Q: What does r²SCAN+rVV10 give for the reaction Si-Si + H2O → Si-OH + H-Si of one molecule with one Si-Si bond in hydrogenated amorphous silicon carbide (SiC:H) with 42% H (modelled as Si40C44H60) (at one 2.39 Å bond picked for a low transition state, with the attacked Si bonded to 2 C and 2 Si, and the leaving Si to 1 H, 2 C and 1 Si at angles of 98°, 116° and 116° to the bond, with the molecule beside it, before it reacts) (remark: the glass is a bond-switching model)?
A: The distance of the leaving Si from the Si under attack is 2.38 Å, the Si–O distance (attacked atom to the molecule's O) is 4.29 Å, the distance between the attacking molecule's oxygen and the transferring hydrogen is 0.97 Å and the leaving Si–transferred H separation is 5.51 Å.

Q: What does r²SCAN+rVV10 give for the reaction Si-Si + NH3 → Si-NH2 + H-Si of one molecule with one Si-Si bond in hydrogenated amorphous silicon, with 10% H (modelled as H12Si108) (at one 2.48 Å bond picked for a low transition state, with the attacked Si bonded to 1 H and 3 Si, and the leaving Si to 4 Si at angles of 101°, 118° and 126° to the bond, with the molecule beside it, before it reacts) (remark: a learned potential made the glass; other bonds change too)?
A: The distance of the leaving Si from the Si under attack is 2.49 Å, the Si–N distance (attacked atom to the molecule's N) is 4.03 Å, the distance between the attacking molecule's nitrogen and the transferring hydrogen is 1.03 Å and the leaving Si–transferred H separation is 3.89 Å.